Computed values

compound & space group & system & method & remark & result \\
\hline
CrTiTaO6 & P42nm & (100) surface, ending in 3 O over CrTiTa & r2SCAN+U & - & m$_{loc}$ of the uppermost Cr sites 2.36 Bohr magnetons \\
NaCuZr2F11 & P-1 & (010) surface, ending in half a plane of CuF2 over F, from the bulk band edges & r2SCAN meta-GGA & - & CBM depth below vacuum 6.1 eV \\
Rh$_2$UGe$_2$ & I4/mmm & (001) surface, outermost layer U, subsurface Ge and, on the other side, outermost layer Ge, subsurface 2 Rh & r2SCAN meta-GGA & - & average surface energy 1.36 J/m^2; tensile surface stress averaged over both faces and all in-plane directions 0.3 N/m \\
(100)-oriented ordered Sn$_{0.25}$Ge$_{0.75}$Te surface & Pmmm & outermost layer SnGeTe$_2$, subsurface Ge$_2$Te$_2$ and, on the other side, outermost layer Ge$_2$Te$_2$, subsurface SnGeTe$_2$ & r2SCAN+rVV10 & - & average surface energy 0.45 J/m^2; tensile surface stress averaged over both faces and all in-plane directions 0.4 N/m \\
(01-12)-oriented YScO$_3$ surface & R-3 & outermost layer O, subsurface O and Y & r2SCAN meta-GGA & - & energy of filled surface states above the top of the valence band 0.36 eV; offset of the empty surface band minimum below the bulk CBM 0.54 eV; direction-averaged surface stress (tensile positive) 0.2 N/m \\
caesium magnesium bromide (CsMgBr3) & P63/mmc, #194 & (10-10)-oriented surface, outermost layer CsBr, subsurface 2 Br, from the bulk band edges & HSE06 hybrid DFT & - & ionisation energy 6.5 eV \\
FeRh2Se4 & C2/m & (20-1) surface, ending in Se over Rh, Se and Fe & r2SCAN meta-GGA & - & vacuum work function 5.0 eV \\
delafossite CuGaO2 & R-3m & Si on Ga's site & DD-RSH-CAM & further charges may be stable & (+1/0) thermodynamic transition level above the valence band edge 3.10 eV; (+1/0) thermodynamic transition level below the conduction band edge 0.07 eV \\